{"compound": "Ti2CuAl3", "space_group": "P3m1, no. 156", "system": "neutral Al vacancy (V_Al) (site 2 of 3), 24-site supercell", "method": "r2SCAN", "avg. 1NN radial relaxation around the defect (+ outward, − inward) [Å]": -0.004, "maximum change in position of a host atom [Å]": 0.054}
{"compound": "LaCoAs2", "space_group": "I4/mmm, no. 139", "system": "neutral As vacancy (V_As) (4-fold site), 32-site supercell", "method": "r2SCAN", "avg. 1NN radial relaxation around the defect (+ outward, − inward) [Å]": -0.310, "maximum change in position of a host atom [Å]": 0.317}
{"compound": "KNiAu3C6N6", "space_group": "P312", "system": "neutral N-on-C antisite, 34-atom cell", "method": "r2SCAN", "avg. 1NN radial relaxation around the defect (+ outward, − inward) [Å]": -0.075, "maximum change in position of a host atom [Å]": 0.264}
{"compound": "Zr8C3N5", "space_group": "Cm, no. 8", "system": "neutral Zr vacancy (V_Zr) (site 3 of 8), 48-site supercell", "method": "r2SCAN", "avg. 1NN radial relaxation around the defect (+ outward, − inward) [Å]": 0.123, "maximum change in position of a host atom [Å]": 0.138}
{"compound": "LaYNi4Ga2", "space_group": "P-6m2, no. 187", "system": "neutral La-on-Ni antisite (La_Ni) (next to 3 Ga, 1 La, 3 Ni and 3 Y), 32-site supercell", "method": "r2SCAN", "avg. 1NN radial relaxation around the defect (+ outward, − inward) [Å]": 0.169, "maximum change in position of a host atom [Å]": 0.424}
{"compound": "ZrCuGa", "space_group": "Imm2, no. 44", "system": "neutral Cu vacancy (V_Cu), 24-site supercell", "method": "r2SCAN", "avg. 1NN radial relaxation around the defect (+ outward, − inward) [Å]": 0.005, "maximum change in position of a host atom [Å]": 0.404}
{"compound": "Rb2NaMnH6", "space_group": "P-3m1", "system": "neutral Mn vacancy, 60-atom cell", "method": "r2SCAN", "avg. 1NN radial relaxation around the defect (+ outward, − inward) [Å]": 1.055, "maximum change in position of a host atom [Å]": 1.077}
{"compound": "Rb2Mn3Se4", "space_group": "Ibam, no. 72", "system": "neutral Se vacancy (V_Se), 36-site supercell", "method": "r2SCAN", "remark": "not the ground state", "avg. 1NN radial relaxation around the defect (+ outward, − inward) [Å]": -0.228, "maximum change in position of a host atom [Å]": 0.450}
{"compound": "Sr2Au4InGa3", "space_group": "P-4m2, no. 115", "system": "neutral Ga vacancy (V_Ga) (4-fold site), 30-site supercell", "method": "r2SCAN", "avg. 1NN radial relaxation around the defect (+ outward, − inward) [Å]": 0.184, "maximum change in position of a host atom [Å]": 0.209}
{"compound": "ε-Ti2N", "space_group": "P42/mnm, no. 136", "system": "neutral Ti vacancy (V_Ti), 24-site supercell", "method": "r2SCAN", "avg. 1NN radial relaxation around the defect (+ outward, − inward) [Å]": 0.028, "maximum change in position of a host atom [Å]": 0.112}
{"compound": "Sn4Ge4SSe7", "space_group": "Pm, no. 6", "system": "neutral Se vacancy (V_Se) (site 4 of 5), 32-site supercell", "method": "r2SCAN+rVV10", "avg. 1NN radial relaxation around the defect (+ outward, − inward) [Å]": -0.385, "maximum change in position of a host atom [Å]": 0.464}
{"compound": "Ga7PAs6", "space_group": "Cm, no. 8", "system": "neutral Ga vacancy (V_Ga) (site 4 of 7), 42-site supercell", "method": "r2SCAN", "avg. 1NN radial relaxation around the defect (+ outward, − inward) [Å]": -0.216, "maximum change in position of a host atom [Å]": 0.254}
{"compound": "BaInGe", "space_group": "P3m1", "system": "neutral In vacancy, 27-atom cell", "method": "r2SCAN", "avg. 1NN radial relaxation around the defect (+ outward, − inward) [Å]": -0.244, "maximum change in position of a host atom [Å]": 0.699}
{"compound": "AuInSn", "space_group": "P63mc, no. 186", "system": "neutral Au vacancy (V_Au), 24-site supercell", "method": "r2SCAN", "avg. 1NN radial relaxation around the defect (+ outward, − inward) [Å]": -0.161, "maximum change in position of a host atom [Å]": 0.610}
{"compound": "RuCuO4", "space_group": "Pnc2, no. 30", "system": "neutral O vacancy (V_O) (next to 2 Cu and 1 Ru), 24-site supercell", "method": "r2SCAN", "avg. 1NN radial relaxation around the defect (+ outward, − inward) [Å]": 0.085, "maximum change in position of a host atom [Å]": 0.160}
{"compound": "MgCd2Te3", "space_group": "P21", "system": "neutral Cd vacancy (site 1 of 2), 24-atom cell", "method": "r2SCAN", "avg. 1NN radial relaxation around the defect (+ outward, − inward) [Å]": -0.129, "maximum change in position of a host atom [Å]": 0.158}
{"compound": "ordered Sc0.5Al0.5N", "space_group": "Cm, no. 8", "system": "neutral Sc vacancy (V_Sc) (site 3 of 3), 36-site supercell", "method": "r2SCAN", "avg. 1NN radial relaxation around the defect (+ outward, − inward) [Å]": 0.110, "maximum change in position of a host atom [Å]": 0.200}
{"compound": "MgTiCu4", "space_group": "P4/mmm, no. 123", "system": "neutral Ti-on-Cu antisite (Ti_Cu) (9-fold site), 24-site supercell", "method": "r2SCAN", "avg. 1NN radial relaxation around the defect (+ outward, − inward) [Å]": 0.089, "maximum change in position of a host atom [Å]": 0.111}
{"compound": "CaRuPtSi2", "space_group": "I-4m2, no. 119", "system": "neutral Ru-on-Pt antisite (Ru_Pt), 25-site supercell", "method": "r2SCAN", "avg. 1NN radial relaxation around the defect (+ outward, − inward) [Å]": -0.074, "maximum change in position of a host atom [Å]": 0.076}
{"compound": "Sc5NCl8", "space_group": "C2/m", "system": "neutral Sc vacancy (6-fold site), 28-atom cell", "method": "r2SCAN", "avg. 1NN radial relaxation around the defect (+ outward, − inward) [Å]": 0.097, "maximum change in position of a host atom [Å]": 0.176}
{"compound": "Ba8Pt2Pd3", "space_group": "C2/m, no. 12", "system": "neutral Pd-on-Pt antisite (Pd_Pt), 26-site supercell", "method": "r2SCAN", "avg. 1NN radial relaxation around the defect (+ outward, − inward) [Å]": 0.036, "maximum change in position of a host atom [Å]": 0.044}
{"compound": "LiAlSe2", "space_group": "Pna21, no. 33", "system": "neutral Se vacancy (V_Se) (site 2 of 2), 32-site supercell", "method": "HSE06", "avg. 1NN radial relaxation around the defect (+ outward, − inward) [Å]": 0.141, "maximum change in position of a host atom [Å]": 1.034}
{"compound": "WMn2Pt9", "space_group": "P4/mmm", "system": "neutral Mn vacancy, 24-atom cell", "method": "r2SCAN", "avg. 1NN radial relaxation around the defect (+ outward, − inward) [Å]": -0.027, "maximum change in position of a host atom [Å]": 0.077}
{"compound": "HfNb2AlC2", "space_group": "P63/mmc", "system": "neutral Hf vacancy, 48-atom cell", "method": "r2SCAN", "avg. 1NN radial relaxation around the defect (+ outward, − inward) [Å]": 0.077, "maximum change in position of a host atom [Å]": 0.080}